DFT results

MgTaNbO<sub>6</sub> [P-42<sub>1</sub>m], +3% biaxial strain parallel to (100)
functional: HSE06
calculated band gap: 3.76 eV

GaAlAsSb [R3m]
functional: PBE
shear modulus (Hill average): 33.82 GPa
Young's modulus (Hill average): 84.08 GPa
elastic constant C11: 105.8 GPa
elastic constant C12: 32.10 GPa
elastic constant C13: 25.59 GPa

VNbS2Se2 [P-6m2], at 1.5 GPa
functional: WC
density of states within about 0.2 eV of the Fermi level: 0.549 states/eV per atom
spin polarisation near the Fermi level: 1.31 %
largest spin moment on one atom: 0.862 μB

SnGeSi3 [R3m]
functional: r2SCAN+SOC
remark: doubtful: the gap is so narrow that the bands may be crossed or inverted
calculated band gap: 0.14 eV